Computed values

## Rb2SrCd2O4 (#12)
PBEsol results
elastic Debye temperature θD: 269.1 K

## RbBTiO4 (F-43m)
PBEsol results
elastic Debye temperature θD: 516.4 K

## Li2HgCl3I (#1)
PBEsol results
elastic Debye temperature θD: 128.4 K

## K2CdFCl3 (#71)
HSE06 results
elastic Debye temperature θD: 219.5 K

## TaCo2Al (#123)
r²SCAN results
elastic Debye temperature θD: 442.1 K

## OsGaTl (I4mm)
PBEsol results
elastic Debye temperature θD: 251.0 K

## Ga3AlAs2Bi2 (#35)
PBEsol results
elastic Debye temperature θD: 237.0 K

## Au5In (#12)
PBEsol results
elastic Debye temperature θD: 134.0 K

## BaIn4Bi2 (#12)
PBEsol results
elastic Debye temperature θD: 143.4 K

## CuAl2S3Br (#8)
PBEsol results
elastic Debye temperature θD: 323.4 K

## AgCd2InSe2S2 (#42)
PBEsol results
elastic Debye temperature θD: 194.3 K

## Sc2WC2 (#15)
PBEsol results
elastic Debye temperature θD: 541.4 K